First-principles data

At the HSE06-D3(BJ)//r2SCAN+rVV10 level, the reaction MoOCl4 → MoOCl3* + Cl* (opening one of the surface's Si-O bonds) on a-SiO<sub>2</sub> (4.1 Si-CH<sub>3</sub>/nm²) (simulation cell cross-section 1.45 nm²) (remark: r2SCAN+rVV10 missed its lab check on barriers; a higher saddle may lie on the way; may include the release of crowding strain; one patch of a glass that a learned potential made; the slab may have a lower form) shows an E<sub>a</sub> from the adsorbed state of 1.48 eV and a transition-state energy referenced to the reactants at infinite separation of 0.66 eV.

According to RPBE on rescaled rev-vdW-DF2 geometries, Ru_Si in NiSi<sub>2</sub>(111) (Si termination, depth 4.6 Å) (Ru shifts off the site during geometry optimization) (remark: the same calculation in rev-vdW-DF2 missed its lab check on pure metals) has a Ru_Si defect formation energy with chemical potentials from solid Ru and solid Si of 0.05 eV.

According to RPBE on rescaled r2SCAN geometries, a freestanding 1.84 nm thick membrane with (010) surface orientation, made of NiSi in Pnma (11 layers of atoms, upper face decorated with ordered oxygen adatoms at an areal density of 3.5 nm⁻²) (remark: this method missed its lab check on elements' work functions) has a work function Φ averaged over both faces of 4.76 eV.

According to LDA + Landauer transport, the hcp Ru(0001) / 12 atomic planes of O-terminated rutile RuO2(100) / hcp Ru(0001) junction (listed bottom to top, 12:5:12 surface-cell match, strain ≤ 3%, close-packed rows parallel) (remark: the same calculation in r2SCAN missed its lab check on sharp joins of pure metals; an idealized interface; a layer is distorted or partly rebuilt; its magnetic state is unsure; a lower structure may exist) has a spin-up specific resistance of 5.39 fΩ m² and an AR_↓ of 5.39 fΩ m².

According to HSE, SrSn<sub>4</sub> in Cmcm (r²SCAN meta-GGA geometry, axes labelled b, c, a from longest to shortest) has a specific Sharvin conductance, (111) plane of 0.560 ×10¹⁵ S/m².

At the harmonic transition-state theory on optB88-vdW//rev-vdW-DF2 level, C<sub>2</sub>H<sub>4</sub>* → CH<sub>2</sub>CH* + H* on Ir(111) (remark: the same calculation in rev-vdW-DF2 missed its lab check on barriers) shows a decadic logarithm of the forward rate coefficient in s⁻¹ at 200 °C of 9.6, a decadic logarithm of the forward rate coefficient in s⁻¹ at 300 °C of 10.1, a decadic logarithm of the forward rate coefficient in s⁻¹ at 400 °C of 10.5, a log10 of the reverse rate constant in s⁻¹ at 300 °C, per site at unit coverages of 8.5 and a reactive sticking coefficient at 300 °C (log10) of 0.0.

At the r²SCAN level, diffusion of the N vacancy along the (10-11) twin boundary in WC-type TaN (remark: not checked against measurements) shows a diffusion barrier along [1-210] of 2.07 eV, a diffusion barrier along [10-1-2] of 3.83 eV, an excess migration barrier over bulk for the easiest direction of -2.24 eV and a migration barrier in the easiest direction minus the bulk's, plus the segregation energy of -3.60 eV.

At the r2SCAN+rVV10 level, a C atom (bonded to 3 H and N; one of 8 alike) of intact adsorbed Zr(NMe2)4 on amorphous HfO<sub>2</sub> with 6.7 OH groups/nm² (coverage 0.84 × 10¹⁴ cm⁻²) (remark: one small patch, and a learned potential made the glass; at best metastable, as a reacted form is lower; a bond of the surface opens) shows a minimum C–H bond length of 1.09 Å, a length of the longest carbon–hydrogen bond of 1.10 Å, a d(C–N) of 1.45 Å and a vertical distance above the highest heavy atom of the adsorbate-free surface of 4.1 Å.

At the B3LYP-D4/C-PCM level, the first transition state in the aqueous cleavage of the Si-O bond of Si(OH)3-OH by H3PO4 with H3O⁺ (3 further explicit waters, etchant at 1 mol/L, its parts already together, associative path; at this point: Si-O forms) shows a Si–O distance to the leaving group of 1.730 Å, an abs(ν<sub>imag</sub>) of 146 1/cm, a forming Si–O bond distance of 2.327 Å and an entering group–reaction centre–leaving group angle of 175 °.

According to r2SCAN ΔSCF on HSE06+D3(BJ) geometries, an Al atom (bonded to 5 O at 1.84 to 2.03 Å; 5.8 Å into the amorphous Al2O3 from the interface) in a stack of a-Al<sub>2</sub>O<sub>3</sub> on monolayer WSe<sub>2</sub> (remark: atoms' shifts narrowly missed their lab check; one small model of the interface; the frozen core made Al's shifts 12% off in test molecules) has an E<sub>B</sub> − ⟨E<sub>B</sub>⟩ for Al 2p (average taken inside the amorphous Al<sub>2</sub>O<sub>3</sub>) of 0.45 eV.

At the HSE level, the (F<sub>i</sub>–H<sub>i</sub>) defect complex in baddeleyite (ZrO<sub>2</sub>) (+1 charge state, S = 1/2, symmetry close to C1) shows an integrated spin density summed over all F sites of 0.08 electrons, an integrated spin density summed over all H sites of 0.00 electrons, an integrated spin density summed over all O sites of 0.95 electrons and an integrated spin density summed over all Zr sites of -0.03 electrons.

At the B2GP-PLYP-D3(BJ)//ωB97X-D3(BJ) level, the gas-phase dissociative electron attachment e⁻ + GeMeEt → GeMe⁻ + C2H5 (remark: not checked against measurements) shows a thermochemical reaction threshold ΔE(0 K) of 1.80 eV.

According to HSE06-D3(BJ)//r2SCAN+rVV10, the reaction O-H* + MoO2Cl2 → O-MoO2Cl* + HCl at a full inhibitor layer of butylphosphonic acid (bound by BuPO3H2 + OH* → PC4H10O3* + H2O; 5.4 per nm²), less one molecule per cell, on amorphous Al<sub>2</sub>O<sub>3</sub> with 7.2 OH/nm² (simulation cell cross-section 1.11 nm²) (remark: not checked against measurements; one patch of a glass that a learned potential made; the reference layer relaxed to a lower form; the slab has a lower form) has a reaction energy from the separated reactants to the adsorbed products of -0.34 eV and a reaction energy from the separated reactants to the separated products of -1.01 eV.

According to HSE, interstitial Co in GeSi3 in P-4m2 (an ordered alloy) (remark: a lower state may be missing; a further charge may be stable; this method missed its lab check) has a most positive stable charge state of 1 e and a lowest value of q among the stable charge states of 0.00 e.

According to r2SCAN+rVV10, the reaction Si-H* + Hf(MeCp)2Me(OMe) → Si-Hf(MeCp)2(OMe)* + CH4 (Hf(MeCp)2Me(OMe) = methoxo(methyl)bis(methylcyclopentadienyl)hafnium) on H-capped silicon (100)-(2×1) surface, one H on each atom of the dimers (simulation cell cross-section 1.18 nm²) (remark: this method missed its lab check on barriers) has an E<sub>a</sub> from the adsorbed state of 1.37 eV and a transition-state energy referenced to the reactants at infinite separation of 0.69 eV.

At the PBEsol on rescaled r2SCAN geometries (VASP) level, Sc_Au at the ISF on the (111) plane in Au in Fm-3m (ΔE = E(site) − E(bulk site)) (remark: not checked against measurements) shows a site energy at 1.2 Å from the fault center (hexagonal stacking) of 0.015 eV and an E<sub>seg</sub> (cubic stacking, 3.6 Å from the fault midplane) of -0.008 eV.

At the r2SCAN on r2SCAN+rVV10 geometries level, an N atom (in C8H24N4Ta; bonded to 2 C and Ta; one of 3 alike) of reacted Ta(NMe2)5 (split into C8H24N4Ta (on Mo and O) and C2H6N (on Mo)) on Mo(110)-(2×1) with 0.5 ML of O in threefold hollow sites (coverage 0.89 × 10¹⁴ cm⁻²) (remark: other products may be lower; the hole is probably overscreened in this small cell) shows an atoms-in-molecules (AIM) charge on N with the core vacancy present and its charge counted of -1.17 e and a Bader electrons gained by the adsorbate upon core-hole creation (overestimates the charge transfer) of 0.62.

At the r²SCAN level, the 11 O atoms (those within 4 Å of the defect) at interstitial H (charge -1; as H on metal; nearest metals Zn at 1.7 Å, Zn at 1.8 Å, Zn at 2.7 Å, Zn at 3.1 Å and Zn at 3.2 Å) in In-Ga-Zn oxide (amorphous, 5:1:6 metal atomic ratio) (remark: not checked against measurements; a learned potential made the glass; usually not the lowest form at this charge; without the cell's charged background, about 0.2 eV higher per unit of positive charge) shows an average initial-state O 1s core-level binding energy shift relative to the same atoms in the defect-free structure of -0.09 eV.

At the RPBE//rev-vdW-DF2 level, the reaction Mo((CH3)3CNH)((CH3)3CN)(NH3)* → Mo((CH3)3CN)(NH3)* + (CH3)3CNH* on Mo/N-terminated β-Mo2N(001) (remark: the program warned about an electronic state) shows an intrinsic activation energy of the surface step, from the adsorbed reactant of 1.14 eV.

According to ωB97M-V/C-PCM//B3LYP-D4, the aqueous cleavage of the B-O bond of BF2-OSi(OH)3 (a cluster model of borosilicate glass) by OH⁻ (3 further explicit waters, etchant at 1 mol/L, associative path) (remark: this method missed its lab check) has a Gibbs energy change ΔG for forming the prereaction complex from the separated reactants at 25 °C of -30.1 kJ mol⁻¹, a Gibbs free energy of the intermediate (adduct) relative to the separated reactants at 25 °C of -122.6 kJ mol⁻¹ and a ΔG of the product complex vs. separated reactants (25 °C) of -117.4 kJ mol⁻¹.

At the HSE level, O-deficient site (V_O) with 2 H added, close to the a-HfO<sub>2</sub>/a-In<sub>3</sub>GaZn<sub>2</sub>O<sub>8</sub> interface (a-In<sub>3</sub>GaZn<sub>2</sub>O<sub>8</sub> side of interface 1, d = 6.4 Å) (remark: one site in one model; a lower structure may be missing; the passivant doesn't stay bonded at the defect; not checked against measurements) shows a binding energy, positive = bound, referenced to 2 separate H interstitial atoms 6.3 Å into the amorphous In<sub>3</sub>GaZn<sub>2</sub>O<sub>8</sub>, at E<sub>F</sub> = E<sub>V</sub>(a-In<sub>3</sub>GaZn<sub>2</sub>O<sub>8</sub>) of -0.67 eV, an E<sub>b</sub> (positive = bound) vs. 2 isolated interstitial H atoms 6.3 Å into a-In<sub>3</sub>GaZn<sub>2</sub>O<sub>8</sub>, E<sub>F</sub> at midgap of a-In<sub>3</sub>GaZn<sub>2</sub>O<sub>8</sub> of -0.67 eV and a binding energy relative to 2 separated H interstitials 6.3 Å deep in amorphous In<sub>3</sub>GaZn<sub>2</sub>O<sub>8</sub> (positive for binding), with the Fermi level at the a-In<sub>3</sub>GaZn<sub>2</sub>O<sub>8</sub> CBM of -0.67 eV.

According to r2SCAN+rVV10, antipolar orthorhombic (Pbca) ZrO<sub>2</sub> doped with 6.25 cat.% Sc, charge-compensated by oxygen vacancies on 1.56% of the O sites (in-plane lattice fixed to the polar phase's (111) plane at +2% biaxial strain, most stable orientation of this phase, one Zr<sub>30</sub>Sc<sub>2</sub>O<sub>63</sub> special quasirandom structure) (remark: not checked against measurements) has an energy above the polar Pca2_1 film of -1.4 meV per formula unit.

At the transition-state theory on rev-vdW-DF2//r2SCAN+rVV10 level, MoCl5 adsorbed on a full inhibitor layer of pivalic acid (bound by tBuCOOH + NH2* → C5H9O2* + NH3; 3.4 per nm²), less one molecule per cell, on a-Si<sub>3</sub>N<sub>4</sub> with an areal density of 4.3 per nm² for NH<sub>2</sub> and 4.3 per nm² for NH (1.16 nm² supercell, gas pressure 10 Pa) (remark: not checked against measurements; one patch of a glass that a learned potential made; the slab has a lower form; with estimated vibrations) shows a log10 of the equilibrium fractional coverage by the intact molecule at 400 °C, ignoring reactions of -8.1.

According to PBE0-D3(BJ)//ωB97X-D3(BJ), the gas-phase ion-pair formation e⁻ + Hacac → acac⁺ (rearranged) + H⁻ + e⁻ (parent molecule: acetylacetone (enol), acac: the neutral radical of the acetylacetonato ligand) (remark: not checked against measurements) has a thermochemical reaction threshold ΔE(0 K) of 11.78 eV.